Simulation summary

| crystal | theory | remark | result |
|---|---|---|---|
| Cu3Ga gate electrode on HfO2 | DFT-r2SCAN | a learned potential made the glass | work function Φ of the detached electrode 4.33 eV; unrelaxed W_ad 1.00 J m-2 |
| LuTi gate electrode on ZrO2 | DFT-r2SCAN | a learned potential made the glass | work function Φ of the detached electrode 3.24 eV; unrelaxed W_ad 4.47 J m-2 |
| PbTi gate electrode on Al2O3 | DFT-r2SCAN | a learned potential made the glass | work function Φ of the detached electrode 4.00 eV; unrelaxed W_ad 0.679 J m-2 |
| Pt3Cd gate electrode on HfSiO4 | DFT-r2SCAN | a learned potential made the glass | work function Φ of the detached electrode 4.37 eV; unrelaxed W_ad 0.822 J m-2 |
| Ir gate electrode on HfO2 | DFT-r2SCAN | a learned potential made the glass | work function Φ of the detached electrode 5.25 eV; unrelaxed W_ad 1.91 J m-2 |
| Ru3Co gate electrode on ZrO2 | DFT-r2SCAN | a learned potential made the glass | work function Φ of the detached electrode 4.56 eV; unrelaxed W_ad 2.13 J m-2 |
| NbTa gate electrode on HfO2 | DFT-r2SCAN | a learned potential made the glass | work function Φ of the detached electrode 3.77 eV; unrelaxed W_ad 3.36 J m-2 |
| Hf gate electrode on HfSiO4 | DFT-r2SCAN | a learned potential made the glass | work function Φ of the detached electrode 3.42 eV; unrelaxed W_ad 2.79 J m-2 |
| Ca3Ni on amorphous HfO2 | DFT-r2SCAN | a learned potential made the glass | work function Φ of the detached electrode 2.83 eV |
| Pd3Hf gate electrode on HfO2 | DFT-r2SCAN | a learned potential made the glass | work function Φ of the detached electrode 4.20 eV; unrelaxed W_ad 1.96 J m-2 |
| Mn3W on amorphous Al2O3 | DFT-r2SCAN | a learned potential made the glass | work function Φ of the detached electrode 4.16 eV; unrelaxed W_ad 2.46 J m-2 |
| LuMo gate electrode on HfO2 | DFT-r2SCAN | a learned potential made the glass | work function Φ of the detached electrode 3.14 eV; unrelaxed W_ad 3.66 J m-2 |
| Ru3Rh gate electrode on ZrO2 | DFT-r2SCAN | a learned potential made the glass | work function Φ of the detached electrode 4.59 eV; unrelaxed W_ad 1.87 J m-2 |
| CaZr gate electrode on HfSiO4 | DFT-r2SCAN | a learned potential made the glass | work function Φ of the detached electrode 2.71 eV; unrelaxed W_ad 2.77 J m-2 |
| Ir gate electrode on HfSiO4 | DFT-r2SCAN | a learned potential made the glass | work function Φ of the detached electrode 5.17 eV; unrelaxed W_ad 0.923 J m-2 |
| Au3Ba gate electrode on HfO2 | DFT-r2SCAN | a learned potential made the glass | work function Φ of the detached electrode 2.36 eV; unrelaxed W_ad 1.61 J m-2 |
| Re3Ta gate electrode on HfSiO4 | DFT-r2SCAN | a learned potential made the glass | work function Φ of the detached electrode 4.03 eV; unrelaxed W_ad 2.02 J m-2 |
| Ti3Ta gate electrode on HfO2 | DFT-r2SCAN | a learned potential made the glass | work function Φ of the detached electrode 3.63 eV; unrelaxed W_ad 3.80 J m-2 |
| Ba3Hf gate electrode on HfO2 | DFT-r2SCAN | a learned potential made the glass | work function Φ of the detached electrode 2.42 eV |
| Ru3Y gate electrode on ZrO2 | DFT-r2SCAN | a learned potential made the glass | work function Φ of the detached electrode 3.18 eV; unrelaxed W_ad 3.44 J m-2 |
| TiY on amorphous ZrO2 | DFT-r2SCAN | a learned potential made the glass | work function Φ of the detached electrode 3.14 eV; unrelaxed W_ad 4.76 J m-2 |
| Lu3Mo gate electrode on ZrO2 | DFT-r2SCAN | a learned potential made the glass | work function Φ of the detached electrode 3.21 eV; unrelaxed W_ad 4.41 J m-2 |
| AgIr gate electrode on Al2O3 | DFT-r2SCAN | a learned potential made the glass | work function Φ of the detached electrode 4.12 eV; unrelaxed W_ad 0.694 J m-2 |
| Ti3Nb gate electrode on HfO2 | DFT-r2SCAN | a learned potential made the glass | work function Φ of the detached electrode 3.69 eV; unrelaxed W_ad 4.02 J m-2 |
| Zr3Sn gate electrode on HfSiO4 | DFT-r2SCAN | a learned potential made the glass | work function Φ of the detached electrode 3.54 eV; unrelaxed W_ad 1.75 J m-2 |
| CoNi gate electrode on HfO2 | DFT-r2SCAN | a learned potential made the glass | work function Φ of the detached electrode 4.37 eV; unrelaxed W_ad 2.00 J m-2 |
| Ni3Tc gate electrode on ZrO2 | DFT-r2SCAN | a learned potential made the glass | work function Φ of the detached electrode 4.41 eV; unrelaxed W_ad 2.03 J m-2 |
| Al3Hf gate electrode on HfSiO4 | DFT-r2SCAN | a learned potential made the glass | work function Φ of the detached electrode 4.15 eV; unrelaxed W_ad 1.13 J m-2 |
| ReZr gate electrode on HfO2 | DFT-r2SCAN | a learned potential made the glass | work function Φ of the detached electrode 3.35 eV; unrelaxed W_ad 3.46 J m-2 |
| Hf3Ru gate electrode on HfO2 | DFT-r2SCAN | a learned potential made the glass | work function Φ of the detached electrode 3.51 eV; unrelaxed W_ad 3.56 J m-2 |
| AgAl on amorphous Al2O3 | DFT-r2SCAN | a learned potential made the glass | work function Φ of the detached electrode 4.21 eV; unrelaxed W_ad 1.31 J m-2 |
| Ba3Pt on amorphous ZrO2 | DFT-r2SCAN | a learned potential made the glass | work function Φ of the detached electrode 2.34 eV |